Calculated properties

When Nb₂Rh₂InBi (I4̄2d, No. 122) is calculated with r²SCAN, the Vzz at the In nucleus is -1.29 ×10²¹ V/m², the η of the EFG at In is 0.00, the size of the In NMR quadrupolar coupling CQ is 24.1 MHz, the highest zero-field quadrupole resonance frequency of the In nuclei is 4.02 MHz, the Vzz at the Bi nucleus is 4.42 ×10²¹ V/m² and the η of the EFG at Bi is 0.00.
When Li3GaRh2O6 (C2/m) is calculated with r2SCAN shifted to the HSE06 gap, the long-wavelength refractive index is 2.18, the electronic dielectric constant is 4.74, the n(589 nm) is 2.24, the long-wavelength birefringence is 0.197, the optical anisotropy Δn (589 nm) is 0.222 and the Abbe number Vd is 24.